Computed values

- Ni2Pt in P-3m1, lattice fixed to that of CoNi2: PBEsol computed energy band gap 0.00 eV
- Ta2Se3 in P2_1/m, ε_biax = -0.75% in the (100) plane: PBEsol average volume per atom 19.2 Å³ per atom